Simulation summary

GW (G₀W₀@r²SCAN) run on GaHgCl4 in P-1, no. 2, +2.4% uniaxial deformation along [100], cell otherwise fixed finished: calculated band gap = 5.25 eV
OFR2 run on B20 CoSi, uniaxial [111] strain of +1% finished: calculated band gap = 0.00 eV
PBEsol+DMFT run on SnNi2La2SiC2 in P4mm, no. 99 finished: calculated band gap = 0.00 eV
r²SCAN run on Cu2Au3 in P-3m1, no. 164, +3.6% uniaxial deformation along [11-20], cell otherwise fixed finished: calculated band gap = 0.00 eV